Simulation summary

Q: What does HSE06 give for Cu2TiCl6 (R-3)?
A: The calculated smallest direct gap is 2.10 eV, the crystallographic density Dx is 2.71 g/cm3 and the E_compound − E_competing phases is 45 meV atom⁻¹.

As measured, RbAuO2 (Cmcm) has a density of 6.2 g/cm³ (KCuO2 type, X-ray diffraction).
Q: What does r2SCANh give for RbAuO2 (Cmcm)?
A: The calculated smallest direct gap is 3.36 eV, the crystallographic density Dx is 6.08 g/cm3 and the E_compound − E_competing phases is -127 meV atom⁻¹.

Task: estimate the HSE06 result for TcO(SeO3) (C2/m).
Answer: calculated smallest direct gap 2.15 eV

Task: estimate the HSE06 result for RbMn3O6 (Cmcm).
Answer: calculated smallest direct gap 2.16 eV

Task: estimate the HSE06 result for KTaS3 (Cc).
Answer: calculated smallest direct gap 1.79 eV and crystallographic density Dx 3.64 g/cm3

Q: What does r2SCAN+U give for β-LiFePO4?
A: The calculated smallest direct gap is 3.55 eV.

Q: What does PBE give for Li3AlH6 (R-3)?
A: The calculated smallest direct gap is 3.85 eV.

Task: estimate the r2SCAN result for NaGaH4 (Cmcm).
Answer: calculated smallest direct gap 5.55 eV